First-principles data

In2O3 [Pbcn], (010) surface, 5.6 Å film by HSE06@PBE → calculated band gap 1.9 eV; vs experiment: bulk In2O3 (bixbyite, Ia-3): band gap = 2.7 eV (indirect, from optical absorption, approximate)
Cr2MoB12 [#71] by PBEsol → energy of formation -0.3 eV/atom
W2MoS6, neutral S monovacancy (V_S) (next to 2 Mo and 1 W) in a sheet, 27-atom simulation cell by HSE06@PBE → electron affinity 4.3 eV
GeS2, neutral Ge monovacancy (V_Ge) in a sheet, 36-atom simulation cell by PBE → height between the outermost atoms 3.089 Å, mean outward shift of the defect site's first shell of neighbours 0.123 Å, largest shift of a host atom 0.448 Å
GeC7 [#215], Si at the Ge position (Si_Ge), on 1 of 8 sublattice sites by PBEsol (remark: doubtful: it includes the strain energy of another functional's geometry) → substitution energy -2.2 eV
LaGa2, (11-20) slab, ~8 Å thick by PBEsol → work function 3.8 eV
FeCoO2 [#123] by PBEsol (remark: not the ground state) → volume 9 Å³/atom
TaNbN [#157], O at the N position (O_N) (site 2 of 2), on 1 of 9 sublattice sites by r2SCAN → density of states within about 0.4 eV of the Fermi level 0.402 states/eV per atom
CaB6(110) surface [#221], 5.8 Å thick film by LDA (remark: doubtful) → work function 5.3 eV; vs experiment: CaB6 (Pm-3m): work function = 2.86 eV (thermionic emission)
HfZr2N3 [P-3m1], (10-10) surface, 11.1 Å film by PBE → density of states within about 0.2 eV of the Fermi level 0.363 states/eV per atom
Si2Ge3C3 [#160] by PET-OMat-S (machine-learned potential) → energy of formation 0.4 eV/atom
MgCd2ZnS4 [#156] by PBE (remark: doubtful: it includes the strain energy of another functional's geometry) → energy of formation -0.9 eV/atom
Si3GeN4O2 [#1] by WC → mean electron mass 0.52 m_e
W2SSe3 [#12] by PBE+D3(BJ) → lattice constant a 25.88 Å, lattice constant b 3.249 Å, lattice constant c 5.621 Å, β of the conventional cell 102.0 °
hexagonal ZnSe by HSE06 → calculated smallest direct gap 2.341 eV; vs experiment: band gap = 2.8 eV (wurtzite)
vacancy-ordered double perovskite Rb2SnCl6 by PBEsol → energy of formation -1.5 eV/atom; vs experiment: formation enthalpy = -1529 kJ/mol (single crystal, 298 K)